Calculated properties

HSE06 hybrid DFT run on c-Si, Se_{Si}–Te_{Si} complex, in its lowest form at each charge finished: relaxation volume (charge 0) = 15.2 Å³, slope of the formation energy with tensile biaxial strain in the (001) plane (charge 0) = -117 meV/%, slope of the formation energy with tensile strain under uniaxial stress along [110] (charge 0, minimum over orientations) = -63 meV/%, slope of the formation energy with tensile strain under uniaxial stress along [110] (charge 0, maximum over orientations) = -46 meV/%
r2SCAN meta-GGA run on ordered Hf0.5Zr0.5O2 [Pc, #7], N_{O}–Y_{Hf} complex, an ordered alloy, in its lowest form at each charge (remark: not checked against measurements) finished: relaxation volume (charge +2, Fermi level at the valence band top) = 12.2 Å³, relaxation volume (charge +2, Fermi level at the conduction band bottom) = 16.4 Å³, slope of the formation energy with tensile biaxial strain in the (001) plane (charge +2, Fermi level at the valence band top) = -261 meV/%, slope of the formation energy with tensile strain under uniaxial stress along [100] (charge +2, Fermi level at the valence band top) = -57 meV/%
DD-r2SCAN run on zinc-blende GaAs [F-43m, #216], Cu_{Ga}–Ga_{As} complex, in its lowest form at each charge finished: relaxation volume (charge -2, Fermi level at the valence band top) = 0.3 Å³, relaxation volume (charge -2, Fermi level at the conduction band bottom) = -36.2 Å³, slope of the formation energy with tensile biaxial strain in the (001) plane (charge -2, Fermi level at the valence band top) = -2 meV/%, slope of the formation energy with tensile strain under uniaxial stress along [110] (charge -2, Fermi level at the valence band top, minimum over orientations) = -46 meV/%, slope of the formation energy with tensile strain under uniaxial stress along [110] (charge -2, Fermi level at the valence band top, maximum over orientations) = 44 meV/%
DD-r2SCAN run on wurtzite BeO [P63mc], F on O's site next to Li on Be's site, in its lowest form at each charge (remark: the pair may not be bound; not checked against measurements) finished: relaxation volume (charge -2, Fermi level at the valence band top) = 14.5 Å³, relaxation volume (charge -2, Fermi level at the conduction band bottom) = -1.8 Å³, slope of the formation energy with tensile biaxial strain in the (001) plane (charge -2, Fermi level at the valence band top) = -387 meV/%, slope of the formation energy with tensile strain under uniaxial stress along [100] (charge -2, Fermi level at the valence band top, minimum over orientations) = -169 meV/%, slope of the formation energy with tensile strain under uniaxial stress along [100] (charge -2, Fermi level at the valence band top, maximum over orientations) = -101 meV/%
DD-r2SCAN run on cubic BAs [F-43m], Be on B's site next to a vacancy of B, in its lowest form at each charge (remark: the spin is unsure; the pair may not be bound; not checked against measurements) finished: relaxation volume (charge -2, Fermi level at the valence band top) = 2.2 Å³, relaxation volume (charge -2, Fermi level at the conduction band bottom) = 4.3 Å³, slope of the formation energy with tensile biaxial strain in the (001) plane (charge -2, Fermi level at the valence band top, minimum over orientations) = -93 meV/%, slope of the formation energy with tensile biaxial strain in the (001) plane (charge -2, Fermi level at the valence band top, maximum over orientations) = 93 meV/%, slope of the formation energy with tensile strain under uniaxial stress along [110] (charge -2, Fermi level at the valence band top, minimum over orientations) = -90 meV/%, slope of the formation energy with tensile strain under uniaxial stress along [110] (charge -2, Fermi level at the valence band top, maximum over orientations) = 181 meV/%
r2SCAN meta-GGA run on θ-TaN, P_{N}–V_{N} complex, in the lowest form on its migration path (remark: a rival form or path lies close; not checked against measurements) finished: relaxation volume = 10.6 Å³
HSE06 hybrid DFT run on 4H-SiC, B_{Si}–S_{C} complex, in its lowest form at each charge (remark: not checked against measurements) finished: relaxation volume (charge 0) = 3.0 Å³, slope of the formation energy with tensile biaxial strain in the (001) plane (charge 0) = -56 meV/%, slope of the formation energy with tensile strain under uniaxial stress along [100] (charge 0, minimum over orientations) = -26 meV/%, slope of the formation energy with tensile strain under uniaxial stress along [100] (charge 0, maximum over orientations) = -14 meV/%
DD-r2SCAN run on wurtzite AlN [P63mc], C on N's site next to Sc on Al's site, in its lowest form at each charge (remark: not checked against measurements) finished: relaxation volume (charge +3, Fermi level at the valence band top) = 14.2 Å³, relaxation volume (charge +3, Fermi level at the conduction band bottom) = 35.3 Å³, slope of the formation energy with tensile biaxial strain in the (001) plane (charge +3, Fermi level at the valence band top) = -124 meV/%, slope of the formation energy with tensile strain under uniaxial stress along [100] (charge +3, Fermi level at the valence band top, minimum over orientations) = -65 meV/%, slope of the formation energy with tensile strain under uniaxial stress along [100] (charge +3, Fermi level at the valence band top, maximum over orientations) = -14 meV/%
HSE06 hybrid DFT run on diamond-cubic Ge, Al_{Ge}–S_{Ge} complex, in its lowest form at each charge finished: relaxation volume (charge -1, Fermi level at the valence band top) = 2.9 Å³, relaxation volume (charge -1, Fermi level at the conduction band bottom) = -5.2 Å³, slope of the formation energy with tensile biaxial strain in the (001) plane (charge -1, Fermi level at the valence band top, minimum over orientations) = -27 meV/%, slope of the formation energy with tensile biaxial strain in the (001) plane (charge -1, Fermi level at the valence band top, maximum over orientations) = 2 meV/%, slope of the formation energy with tensile strain under uniaxial stress along [110] (charge -1, Fermi level at the valence band top, minimum over orientations) = -63 meV/%, slope of the formation energy with tensile strain under uniaxial stress along [110] (charge -1, Fermi level at the valence band top, maximum over orientations) = 37 meV/%
r2SCAN meta-GGA run on tetragonal Al-Ti compound Al3Ti [I4/mmm, #139], Cl on Al's site near Al on Ti's site, D022 structure finished: relaxation volume (256-site supercell) = 5.2 Å³, distance from the defect atom to the nearest Ti atom = 2.42 Å, Bader charge of the Cl defect atom = -0.98 e
r2SCAN meta-GGA run on α-Al2O3 [R-3c], interstitial Fe, in its lowest form at each charge (remark: not checked against measurements) finished: relaxation volume (charge +3, Fermi level at the valence band top) = 13.6 Å³, relaxation volume (charge +3, Fermi level at the conduction band bottom) = 37.5 Å³
r2SCAN meta-GGA run on cubic tungsten nitride WN [Pm-3m, #221], S bound to the N vacancy, S next to 4 W and 8 N (remark: rough, from a coarse k-mesh) finished: relaxation volume = 10.3 Å³
r2SCAN meta-GGA run on zinc-blende GaP [F-43m, #216], Re_{Ga} defect, in its lowest form at each charge (remark: not checked against measurements) finished: relaxation volume (charge 0) = -1.5 Å³, slope of the formation energy with tensile biaxial strain in the (001) plane (charge 0) = 10 meV/%, slope of the formation energy with tensile strain under uniaxial stress along [110] (charge 0) = 5 meV/%
HSE06 hybrid DFT run on wurtzite GaN [P63mc, #186], Ca_{Ga}–Mg_{Ga} complex, in its lowest form at each charge (remark: the pair may not be bound; not checked against measurements) finished: relaxation volume (charge -2, Fermi level at the valence band top) = 14.6 Å³, relaxation volume (charge -2, Fermi level at the conduction band bottom) = 2.4 Å³, slope of the formation energy with tensile biaxial strain in the (001) plane (charge -2, Fermi level at the valence band top) = -292 meV/%, slope of the formation energy with tensile strain under uniaxial stress along [100] (charge -2, Fermi level at the valence band top, minimum over orientations) = -100 meV/%, slope of the formation energy with tensile strain under uniaxial stress along [100] (charge -2, Fermi level at the valence band top, maximum over orientations) = -99 meV/%
r2SCAN meta-GGA run on monoclinic Ga2O3, Be_{Ga}–Si_{Ga} complex, in its lowest form at each charge (remark: not checked against measurements) finished: relaxation volume (charge +1, Fermi level at the valence band top) = -11.7 Å³, relaxation volume (charge +1, Fermi level at the conduction band bottom) = -4.5 Å³
HSE06 hybrid DFT run on cubic Y2O3 [Ia-3], Ge on Y's site next to Zr on Y's site, in its lowest form at each charge (remark: not checked against measurements) finished: relaxation volume (charge -1, Fermi level at the valence band top) = 1.5 Å³, relaxation volume (charge -1, Fermi level at the conduction band bottom) = -3.2 Å³
r2SCAN meta-GGA run on monoclinic ZrO2 [P21/c], Ta on Zr's site next to a vacancy of Zr, in its lowest form at each charge (remark: not checked against measurements) finished: relaxation volume (charge -3, Fermi level at the valence band top) = 3.7 Å³, relaxation volume (charge -3, Fermi level at the conduction band bottom) = 3.3 Å³, slope of the formation energy with tensile biaxial strain in the (001) plane (charge -3, Fermi level at the valence band top) = -140 meV/%, slope of the formation energy with tensile strain under uniaxial stress along [100] (charge -3, Fermi level at the valence band top) = -131 meV/%
r2SCAN meta-GGA run on alpha-quartz SiO2, Zr_{Si}–Li_{i} complex, in its lowest form at each charge (remark: not checked against measurements) finished: relaxation volume (charge +1, Fermi level at the valence band top) = 23.2 Å³, relaxation volume (charge +1, Fermi level at the conduction band bottom) = 38.1 Å³, slope of the formation energy with tensile biaxial strain in the (001) plane (charge +1, Fermi level at the valence band top) = -114 meV/%, slope of the formation energy with tensile strain under uniaxial stress along [100] (charge +1, Fermi level at the valence band top, minimum over orientations) = -85 meV/%, slope of the formation energy with tensile strain under uniaxial stress along [100] (charge +1, Fermi level at the valence band top, maximum over orientations) = 27 meV/%
DD-r2SCAN run on cuprite Cu2O, Cl_{O}–V_{O} complex, in its lowest form at each charge (remark: not checked against measurements) finished: relaxation volume (charge +1, Fermi level at the valence band top) = 0.3 Å³, relaxation volume (charge +1, Fermi level at the conduction band bottom) = 3.6 Å³, slope of the formation energy with tensile biaxial strain in the (001) plane (charge +1, Fermi level at the valence band top, minimum over orientations) = -1 meV/%, slope of the formation energy with tensile biaxial strain in the (001) plane (charge +1, Fermi level at the valence band top, maximum over orientations) = 1 meV/%, slope of the formation energy with tensile strain under uniaxial stress along [110] (charge +1, Fermi level at the valence band top, minimum over orientations) = -5 meV/%, slope of the formation energy with tensile strain under uniaxial stress along [110] (charge +1, Fermi level at the valence band top, maximum over orientations) = 4 meV/%
HSE06 hybrid DFT run on bixbyite In2O3, Zr_{In}–F_{i} complex, in its lowest form at each charge (remark: not checked against measurements) finished: relaxation volume (charge 0) = 5.4 Å³, slope of the formation energy with tensile biaxial strain in the (001) plane (charge 0, minimum over orientations) = -63 meV/%, slope of the formation energy with tensile biaxial strain in the (001) plane (charge 0, maximum over orientations) = -54 meV/%, slope of the formation energy with tensile strain under uniaxial stress along [110] (charge 0, minimum over orientations) = -41 meV/%, slope of the formation energy with tensile strain under uniaxial stress along [110] (charge 0, maximum over orientations) = 2 meV/%
r2SCAN meta-GGA run on cubic hafnium nitride HfN [Fm-3m, #225], vacant N site at the coherent twin boundary whose (111) twinning plane passes through the cation sites finished: relaxation volume (far from the fault) = 0.0 Å³
HSE06 hybrid DFT run on zincite (ZnO), Ag_{Zn}–V_{Zn} complex, in its lowest form at each charge (remark: not checked against measurements) finished: relaxation volume (charge -1, Fermi level at the valence band top) = 2.9 Å³, relaxation volume (charge -1, Fermi level at the conduction band bottom) = 0.3 Å³, slope of the formation energy with tensile biaxial strain in the (001) plane (charge -1, Fermi level at the valence band top) = -36 meV/%, slope of the formation energy with tensile strain under uniaxial stress along [100] (charge -1, Fermi level at the valence band top, minimum over orientations) = -35 meV/%, slope of the formation energy with tensile strain under uniaxial stress along [100] (charge -1, Fermi level at the valence band top, maximum over orientations) = 2 meV/%
r2SCAN meta-GGA run on hexagonal molybdenum phosphide MoP [P-6m2, #187], C bound to the Mo vacancy, C next to 3 P and 1 Mo (remark: rough, from a coarse k-mesh) finished: relaxation volume = -0.3 Å³
HSEsol run on cubic magnesium oxide MgO [Fm-3m, #225], Al_{Mg}–Li_{Mg} complex, in its lowest form at each charge (remark: not checked against measurements) finished: relaxation volume (charge +1, Fermi level at the valence band top) = -3.6 Å³, relaxation volume (charge +1, Fermi level at the conduction band bottom) = 6.6 Å³
HSE06 hybrid DFT run on orthorhombic Si2N2O [Cmc21, #36], B_{i} defect, in the lowest form on its migration path (remark: a rival form or path lies close; not checked against measurements) finished: relaxation volume (charge +3, Fermi level at the valence band top) = -5.5 Å³, relaxation volume (charge +3, Fermi level at the conduction band bottom) = 22.3 Å³
r2SCAN meta-GGA run on rhombohedral LaAlO3 [R-3c, #167], S_{O}–V_{O} complex, in the lowest form on its migration path (remark: rough, as the host's stress is far from linear; a rival form or path lies close; not checked against measurements) finished: relaxation volume (charge +2, Fermi level at the valence band top) = 16.6 Å³, relaxation volume (charge +2, Fermi level at the conduction band bottom) = 14.7 Å³
RPBE run on cubic Nb [Im-3m, #229], He_{i} defect, in the lowest form on its migration path (remark: the same calculation in PBEsol missed its lab check) finished: relaxation volume = 7.3 Å³
r2SCAN meta-GGA run on cubic Ru-Ti compound RuTi [Pm-3m, #221], Cl bound to the Ti vacancy, Cl next to 8 Ru and 5 Ti (remark: rough, from a coarse k-mesh) finished: relaxation volume = 2.1 Å³
HSE06 hybrid DFT run on A-La2O3, Al_{La}–Zr_{La} complex, in its lowest form at each charge (remark: not checked against measurements) finished: relaxation volume (charge +1, Fermi level at the valence band top) = -8.4 Å³, relaxation volume (charge +1, Fermi level at the conduction band bottom) = -7.6 Å³, slope of the formation energy with tensile biaxial strain in the (001) plane (charge +1, Fermi level at the valence band top) = 374 meV/%, slope of the formation energy with tensile strain under uniaxial stress along [100] (charge +1, Fermi level at the valence band top, minimum over orientations) = 58 meV/%, slope of the formation energy with tensile strain under uniaxial stress along [100] (charge +1, Fermi level at the valence band top, maximum over orientations) = 67 meV/%
r2SCAN meta-GGA run on orthorhombic titanium silicide TiSi2 [Cmcm, #63], P hopping between interstitial positions, at rest P takes a site of Si and pushes that atom out, at the highest saddle for diffusion along [001], P next to 4 Si and 4 Ti, host Si displaced off the lattice sites (remark: rough, from a coarse k-mesh) finished: relaxation volume = 19.4 Å³
DD-r2SCAN run on cubic C [Fd-3m, #227], Zr_{C} defect, in its lowest form at each charge finished: relaxation volume (charge +1, Fermi level at the valence band top) = 15.9 Å³, relaxation volume (charge +1, Fermi level at the conduction band bottom) = 16.7 Å³, slope of the formation energy with tensile biaxial strain in the (001) plane (charge +1, Fermi level at the valence band top, minimum over orientations) = -851 meV/%, slope of the formation energy with tensile biaxial strain in the (001) plane (charge +1, Fermi level at the valence band top, maximum over orientations) = -819 meV/%, slope of the formation energy with tensile strain under uniaxial stress along [110] (charge +1, Fermi level at the valence band top, minimum over orientations) = -588 meV/%, slope of the formation energy with tensile strain under uniaxial stress along [110] (charge +1, Fermi level at the valence band top, maximum over orientations) = -254 meV/%
HSE06 hybrid DFT run on zinc-blende AlAs [F-43m], Te on As's site next to a vacancy of Al, in its lowest form at each charge (remark: the spin is unsure; not checked against measurements) finished: relaxation volume (charge 0) = 2.1 Å³, slope of the formation energy with tensile biaxial strain in the (001) plane (charge 0, minimum over orientations) = -36 meV/%, slope of the formation energy with tensile biaxial strain in the (001) plane (charge 0, maximum over orientations) = 2 meV/%, slope of the formation energy with tensile strain under uniaxial stress along [110] (charge 0, minimum over orientations) = -35 meV/%, slope of the formation energy with tensile strain under uniaxial stress along [110] (charge 0, maximum over orientations) = 5 meV/%